Calculated properties

## Ga7Ir2Sc [I4/mmm, No. 139]
r2SCAN+rVV10 results
volume per atom: 17 Å^3/atom

## NaLa3GeMo3O16 [P-4]
HSE06 results
volume per atom: 14 Å^3/atom

## Ag16Zn8Sn7MoTe8S24 [Cm], (110) surface
r2SCAN+rVV10 results
specific surface energy: 0.6 J/m^2

## SnCoNb(110) surface [F-43m, No. 216]
band alignment (HSE06, as a correction to r2SCAN+rVV10) results
barrier height min(Φe, Φh) from InP at the HSE06 level: -0.60 eV
HSE06 valence band offset (hole barrier) from InP at the most stable surface: -0.60 eV
ΔEc relative to InP (HSE06, most stable surface): 0.63 eV

## Sc6O(11-21) surface [P-31m, No. 162]
r2SCAN+rVV10 results
specific surface energy: 1.4 J/m^2

## C4H6O2N4 [Cmcm]
r2SCAN+rVV10 results
magnetization M: 0.0 μ_B/atom

## CaNb15N16 [Fmm2]
r²SCAN results
formation energy: -1.3 eV/atom

## barite-type CrBaO4
TASK results
theoretical TASK band gap indirectness (E_dir − Eg): 0.02 eV

## rhombohedral Sb2Te3 [R-3m, No. 166]
QSGW results
minimum direct band gap (QSGW): 0.50 eV

## InFe2Y6 [Immm, No. 71]
r²SCAN results
formation energy: -0.1 eV/atom

## ScHgCsTe3 [Cmcm, No. 63]
HSE06 results
theoretical band gap: 1.5 eV

## BaCa2V2O8 [R-3]
r²SCAN results
formation energy: -3.1 eV/atom

## ZnCdGe2P4 [I-4, No. 82], H_i defect
r2SCAN, against HSE06's band edges results
donor ionisation energy (EC − ED): 0.55 eV
deepest defect energy level (above the VBM or below the CBM, whichever is closer): 0.55 eV
acceptor energy level EA measured from the top of the valence band: 1.29 eV
formation energy of interstitial H⁺ with the Fermi level at the valence band maximum: 0.68 eV

## Ag24Mg7TiF48 [P-1]
r²SCAN results
remark: the magnetic order is undecided
magnetization M: 0.1 μ_B/atom

## Zr5C3N2 [R-3m, No. 166], neutral V_N defect
r²SCAN results
total magnetic moment change ΔM upon vacancy formation: 0.00 μB

## Zn3Bi4Sb2 [P-1], (21-1) surface
r2SCAN+rVV10 results
specific surface energy: 0.4 J/m^2

## TiZrSi2 [Pmn2_1, No. 31]
r²SCAN results
magnetization M: 0.0 μ_B/atom

## AlInCdO4 [Cmcm, No. 63], gap: HSE06, wavelength: 589, thickness: 500
r2SCAN with independent particles and HSE06's gap, at 589 nm results
index of refraction at λ = 589 nm (if hν is below the direct bandgap): 1.94
optical birefringence at λ = 589 nm (provided ħω is below the direct bandgap): 0.049

## ZnGaPS [R3m]
G0W0 with spin-orbit coupling results
theoretical band gap: 3.0 eV

## Ga4La3Ge4(107) surface [Immm, No. 71]
r2SCAN+rVV10 results
vacuum work function: 3.9 eV

## BeZnGe2N4 [I-4, No. 82]
r²SCAN results
modulus of elasticity in shear: 124 GPa
E: 308 GPa

## InRb [R-3m, No. 166]
r2SCAN+rVV10 results
density: 3.18 g/cc
energy above the convex hull of competing phases: 59 meV atom⁻¹
E_coh: 1.90 eV/atom
DOS at EF: 0.53 per eV per atom

## La3Ni [Pnma], (031) surface
r²SCAN results
specific surface energy: 0.8 J/m^2

## In5RuY [P4/mmm, No. 123]
r²SCAN results
volume per atom: 23 Å^3/atom